## Li13Pb3 (space group R-3m)
r2SCAN meta-GGA results
√⟨v_F²⟩: 5.72 10⁵ m/s
ratio of the second-smallest to the smallest plasma frequency: 1.6

## Sc6OsTe2 (space group P-62m)
r2SCAN meta-GGA results
√⟨v_F²⟩: 1.77 10⁵ m/s
plasma energy ratio max(ħω_p)/min(ħω_p): 1.29

## Ti2Mn3NiC (space group P4/mmm)
r2SCAN meta-GGA results
√⟨v_F²⟩: 2.78 10⁵ m/s
majority-spin plasma frequency squared minus minority-spin plasma frequency squared: -3.5 eV²

## BaPtP (barium platinum phosphide) (space group P6₃/mmc, No. 194)
r2SCAN meta-GGA results
√⟨v_F²⟩: 5.36 10⁵ m/s
ratio of the second-smallest to the smallest plasma frequency: 4.5

## Li-Pb compound Li₈Pb₅ (space group I4/mmm, No. 139)
r2SCAN meta-GGA results
√⟨v_F²⟩: 11.02 10⁵ m/s
ratio of the second-smallest to the smallest plasma frequency: 5.1

## La4RuCuI2 (space group R-3m)
r2SCAN meta-GGA results
√⟨v_F²⟩: 2.99 10⁵ m/s
ratio of the second-smallest to the smallest plasma frequency: 2.9

## Ta-Pt compound TaPt₃ (space group Pmma, No. 51)
r2SCAN meta-GGA results
√⟨v_F²⟩: 3.49 10⁵ m/s

## Chevrel phase LiMo₆Se₈
r2SCAN meta-GGA results
√⟨v_F²⟩: 1.50 10⁵ m/s
plasma energy ratio max(ħω_p)/min(ħω_p): 1.19